{"formula": "Ba3NiO4", "sg": "R3c", "xc": "r²SCAN+U", "crystallographic density Dx [g/cc]": 5.99, "formation energy with respect to competing phases [meV/atom]": 30}
{"formula": "calcium platinum germanide CaPtGe", "sg": "Pnma", "xc": "PBE", "magnetic moment per atom [μB/atom]": 0.00}
{"formula": "sodium calcium antimonide NaCaSb", "sg": "F4̄3m", "xc": "r²SCAN+rVV10", "formation energy from the elements [eV/atom]": -0.94}
{"formula": "LiLaSbH", "sg": "P6̄m2", "xc": "PBE", "formation energy from the elements [eV/atom]": -0.91}
{"formula": "calcium beryllium antimonide Ca₂BeSb₂", "sg": "Ibam", "xc": "HSE06", "calculated electronic band gap [eV]": 0.52}
{"formula": "GdRhAl", "sg": "Pnma", "xc": "PBE", "magnetic moment per atom [μB/atom]": 0.00}
{"formula": "sodium tin selenide Na₂SnSe₂", "sg": "P3̄m1", "xc": "HSE06", "formation energy from the elements [eV/atom]": -0.80}
{"formula": "radium platinum iodide RaPtI₆", "sg": "F4̄3m", "xc": "r²SCAN+rVV10", "magnetic moment per atom [μB/atom]": 0.00}
{"formula": "lithium strontium vanadium oxide LiSrVO₄", "sg": "Cc", "xc": "HSE06", "calculated electronic band gap [eV]": 5.62}
{"formula": "Cs2ThCl6", "sg": "P-3m1", "xc": "r²SCAN0", "calculated electronic band gap [eV]": 7.52}
{"formula": "Tm-Ag-In compound Tm₃Ag₇In₂", "sg": "P3̄m1", "xc": "PBE", "remark": "4f moments left out", "magnetic moment per atom [μB/atom]": 0.00}
{"formula": "KNb(CN)₄", "sg": "P422", "xc": "PBEsol", "mean atomic volume [A^3/atom]": 15.1}
{"formula": "lithium yttrium beryllium oxide LiYBe₂O₄", "sg": "I4̄", "xc": "r2SCAN", "crystallographic density Dx [g/cc]": 4.09, "formation energy with respect to competing phases [meV/atom]": 114, "cohesive energy (E_coh) [eV/atom]": 6.04}
{"formula": "sodium manganese chromium oxide NaMnCrO₄", "sg": "Imma", "xc": "PBE", "crystallographic density Dx [g/cc]": 4.16, "formation energy with respect to competing phases [meV/atom]": 22, "cohesive energy (E_coh) [eV/atom]": 4.92}
{"formula": "Ne₂MoS₂", "sg": "P3̄m1", "xc": "HSE06", "calculated lowest direct bandgap [eV]": 2.14}
{"formula": "BaGeN₂", "sg": "I4̄2d", "xc": "r2SCAN", "mean atomic volume [A^3/atom]": 15.8}
{"formula": "lanthanum tantalum oxide LaTaO₄", "sg": "Pmma", "xc": "HSE06", "calculated lowest direct bandgap [eV]": 4.34, "crystallographic density Dx [g/cc]": 7.94}
{"formula": "RbOH·2H₂O", "sg": "I4mm", "xc": "r2SCAN", "magnetic moment per atom [μB/atom]": 0.00}
{"formula": "cobalt aluminum fluoride CoAlF₅", "sg": "Immm", "xc": "r²SCAN+U", "magnetic moment per atom [μB/atom]": 0.00}
{"formula": "niobium vanadium fluoride NbVF₆", "sg": "P3̄1c", "xc": "PBE", "formation energy from the elements [eV/atom]": -2.80}
{"formula": "ytterbium chromium antimonide YbCrSb", "sg": "P4/nmm", "xc": "r²SCAN+rVV10", "crystallographic density Dx [g/cc]": 8.25, "formation energy with respect to competing phases [meV/atom]": 76, "cohesive energy (E_coh) [eV/atom]": 3.62, "Fermi-level density of states [per eV per atom]": 0.42}
{"formula": "chalcopyrite ZnSiN₂", "xc": "PBE", "shear modulus [GPa]": 118, "Young's modulus E [GPa]": 294}
{"formula": "actinium manganese technetium oxide Ac₂MnTcO₆", "sg": "Pmna", "xc": "r2SCAN", "magnetic moment per atom [μB/atom]": 0.20}
{"formula": "PdTeS", "sg": "P2₁", "xc": "r²SCAN+rVV10", "area-normalized exfoliation energy [meV Å⁻²]": 24.5}
{"formula": "rubidium barium lutetium fluoride RbBaLuF₆", "sg": "P6̄", "xc": "PBEsol", "crystallographic density Dx [g/cc]": 6.29}
{"formula": "delafossite CuScO2", "sg": "R-3m", "xc": "PBE", "magnetic moment per atom [μB/atom]": 0.00}
{"formula": "CsRbTe3", "sg": "Cmc21", "xc": "r²SCAN+rVV10", "formation energy from the elements [eV/atom]": -0.89}
{"formula": "rubidium tantalum oxide Rb₂Ta₄O₁₁", "sg": "C2/m", "xc": "r2SCAN", "magnetic moment per atom [μB/atom]": 0.00}
{"formula": "CsCuHfTe₂Se", "sg": "Cmcm", "xc": "r2SCAN", "bulk modulus [GPa]": 31}
{"formula": "silver uranium oxide Ag₄U₃O₁₀", "sg": "Cmmm", "xc": "r²SCAN+U", "formation energy from the elements [eV/atom]": -2.19}
{"formula": "cesium mercury telluride Cs₂Hg₃Te₄", "sg": "P4₂/mcm", "case": "no spin", "xc": "r²SCAN+rVV10", "crystallographic density Dx [g/cc]": 6.80, "cohesive energy (E_coh) [eV/atom]": 2.12}
{"formula": "rubidium strontium aluminum fluoride RbSrAlF₆", "sg": "F4̄3m", "xc": "HSE06", "magnetic moment per atom [μB/atom]": 0.00}